According to DFT-r2SCAN, cubic BN (F-43m) with Si on 6.25% of the B sites (5.3×10²¹ cm⁻³) (periodic array of neutral dopants, at the undoped r2SCAN lattice, no spin-orbit coupling) (remark: not checked against measurements) has a change in VBM energy due to doping, with the host atom cores as reference of -0.203 eV, an unfolded spectral weight of the valence band maximum of 99 %, a fraction of the valence band edge state on silicon of 1.3 %, an energy shift of the bottom of the conduction band on doping, with the cores of the host atoms lined up of -0.508 eV, an unfolded spectral weight of the conduction band minimum of 98 % and a Si character of the CBM of 14 %. At the DFT-r2SCAN level, GaSb (space group F-43m) doped with 2.7×10²⁰ cm⁻³ Mg occupying 1.56% of the Ga sublattice (periodic doping, neutral charge state, lattice vectors held at pristine r2SCAN+rVV10 values, SOC off) (remark: not checked against measurements) shows a change in VBM energy due to doping, with the host atom cores as reference of 0.032 eV, an unfolded spectral weight of the valence band maximum of 98 %, a fraction of the valence band edge state on magnesium of 0.2 %, an energy shift of the bottom of the conduction band on doping, with the cores of the host atoms lined up of 0.036 eV, an unfolded spectral weight of the conduction band minimum of 96 % and a Mg character of the CBM of 0.0 %. According to LAK on r2SCAN geometries, GaSb (space group F-43m) doped with 5.5×10²⁰ cm⁻³ Te occupying 3.12% of the Sb sublattice (periodic doping, neutral charge state, lattice vectors held at pristine r2SCAN+rVV10 values, SOC off) (remark: not checked against measurements) has a change in VBM energy due to doping, with the host atom cores as reference of -0.065 eV, an unfolded spectral weight of the valence band maximum of 99 %, a fraction of the valence band edge state on tellurium of 1.7 %, an energy shift of the bottom of the conduction band on doping, with the cores of the host atoms lined up of -0.077 eV, an unfolded spectral weight of the conduction band minimum of 99 % and a Te character of the CBM of 3.1 %. At the LAK on r2SCAN+rVV10 geometries level, 2H-MoSe2 (P63/mmc) with Zr on 4.17% of the Mo sites (6.7×10²⁰ cm⁻³) (bulk layered crystal, periodic array of neutral dopants, at the undoped r2SCAN+rVV10 lattice, no spin-orbit coupling) (remark: not checked against measurements) shows a change in VBM energy due to doping, with the host atom cores as reference of 0.121 eV, an unfolded spectral weight of the valence band maximum of 86 %, a fraction of the valence band edge state on zirconium of 3.2 %, an energy shift of the bottom of the conduction band on doping, with the cores of the host atoms lined up of 0.043 eV, an unfolded spectral weight of the conduction band minimum of 95 % and a Zr character of the CBM of 0.3 %.